Relaxed structures from a DFT study of Al on Hf's site next to Sc on Hf's site in HfO2 (P21/c)

They can include metastable forms, forms that only their symmetry keeps from distorting, and reference structures, such as a clean host or a free molecule. Many lattices were held, and may come from another functional. Learned potentials proposed many of the starting structures, and made any amorphous part.

A supercell with the defect (1 Al, 46 Hf, 96 O and 1 Sc atoms, charge -1, net moment 1 μB), relaxed in HSE06:
144
Lattice="-4.2489 10.3633 -5.2169 4.2489 10.3633 5.2169 11.0918 -5.1816 -5.2374" pbc="T T T"
Al 7.784 5.154 -8.683
O 6.172 6.44 -7.991
O 6.708 3.858 -7.727
O 6.654 8.997 -7.728
O 8.484 0.884 -7.052
O 8.459 5.998 -7.08
O 3.37 6.06 -7.038
O 8.49 11.235 -7.041
Hf 5.104 4.986 -6.779
Hf 5.09 10.134 -6.76
Hf 7.32 7.506 -6.364
Hf 7.316 2.375 -6.308
Hf 2.188 7.555 -6.301
O 8.992 -1.679 -6.013
O 3.912 3.473 -6.022
O 9.029 3.461 -6.014
O 3.901 8.645 -6.019
O 9.022 8.621 -6.039
O -1.209 8.662 -6.01
O 10.732 -3.751 -5.528
O 10.852 1.27 -5.358
O 5.742 6.442 -5.355
O 5.746 11.625 -5.352
O 10.86 11.643 -5.353
O 5.749 1.254 -5.345
O 0.627 6.437 -5.338
O 10.849 6.441 -5.348
O 0.634 11.601 -5.343
O 6.219 3.927 -5.115
O 1.102 9.1 -5.1
O 6.216 9.109 -5.122
O 8.053 6.876 -4.453
O -2.718 11.784 -4.469
O 8.06 1.707 -4.428
O 2.944 6.885 -4.422
O 2.937 12.085 -4.424
O 8.064 12.082 -4.443
Hf 4.654 2.806 -4.151
Hf 9.757 7.982 -4.157
Hf 9.795 13.209 -4.155
Hf 9.814 -2.412 -4.135
Hf 9.776 2.802 -4.148
Hf -0.485 8.014 -4.126
Hf 4.658 7.993 -4.147
Sc -0.382 13.217 -4.116
Hf 4.651 13.177 -4.149
Hf 6.89 0.205 -3.697
Hf 12.01 0.197 -3.713
Hf 1.753 5.402 -3.696
Hf 6.87 5.396 -3.701
Hf 11.992 5.401 -3.71
Hf 1.742 10.593 -3.701
Hf 6.882 10.588 -3.722
Hf 11.977 10.586 -3.711
Hf 6.878 15.766 -3.702
O 8.596 -0.893 -3.409
O 3.447 4.271 -3.382
O 8.585 4.298 -3.413
O -1.681 9.467 -3.384
O 3.467 9.488 -3.419
O 8.588 9.485 -3.425
O 8.574 14.648 -3.405
O 3.478 14.683 -3.416
O 5.314 11.699 -2.75
O 5.317 1.33 -2.739
O 10.435 1.32 -2.74
O 0.195 6.522 -2.729
O 5.304 6.507 -2.732
O 10.423 6.514 -2.741
O 0.189 11.694 -2.714
O 10.421 11.714 -2.737
O 5.31 16.882 -2.733
O 5.784 -1.337 -2.498
O 0.648 3.849 -2.511
O 5.772 3.842 -2.502
O 10.901 3.842 -2.509
O 0.661 9.034 -2.498
O 5.782 9.026 -2.508
O 10.893 9.034 -2.507
O 0.709 14.243 -2.477
O 5.78 14.215 -2.505
O 2.531 0.899 -1.849
O 7.623 0.869 -1.816
O 2.492 6.04 -1.804
O 7.624 6.061 -1.828
O 12.735 6.061 -1.834
O 2.508 11.248 -1.822
O 7.621 11.241 -1.836
O 2.508 16.451 -1.818
Hf 4.222 -0.211 -1.531
Hf 4.192 4.922 -1.503
Hf -0.903 4.964 -1.516
Hf 9.336 4.962 -1.541
Hf 4.214 10.148 -1.546
Hf 9.332 10.148 -1.541
Hf -0.897 10.155 -1.535
Hf -0.896 15.311 -1.538
Hf 4.213 15.337 -1.535
Hf 1.318 2.37 -1.14
Hf 6.431 2.369 -1.086
Hf 11.567 2.367 -1.097
Hf 6.431 7.547 -1.096
Hf 1.321 7.556 -1.086
Hf 11.566 7.562 -1.089
Hf 1.314 12.738 -1.099
Hf 6.45 12.743 -1.106
Hf 1.328 17.938 -1.071
O 8.157 3.465 -0.81
O 13.286 3.466 -0.822
O 3.038 8.65 -0.804
O 8.147 8.651 -0.814
O 3.036 13.837 -0.81
O 3.009 3.429 -0.737
O 4.884 11.622 -0.15
O 4.864 6.435 -0.122
O 9.989 6.438 -0.128
O 5.377 3.939 0.098
O 10.471 3.929 0.101
O 0.241 3.954 0.108
O 0.249 9.108 0.119
O 5.348 9.103 0.108
O 10.456 9.105 0.106
O 0.227 14.294 0.119
O 5.352 14.29 0.104
O 0.22 19.596 0.189
O 2.075 6.893 0.794
O 7.183 6.896 0.78
O 12.305 6.891 0.783
O 2.072 12.077 0.784
O 7.198 12.067 0.764
O 2.068 17.262 0.797
Hf 3.783 7.99 1.082
Hf 8.896 7.987 1.068
Hf 3.779 13.175 1.061
Hf 5.999 5.4 1.521
Hf 6.019 10.58 1.499
O 2.595 4.273 1.838
O 2.614 9.488 1.816
O 7.723 9.478 1.802
O 2.596 14.667 1.808
O 4.468 11.69 2.435
O 4.438 6.524 2.489
O 4.924 9.034 2.736
Hf 3.37 10.15 3.706
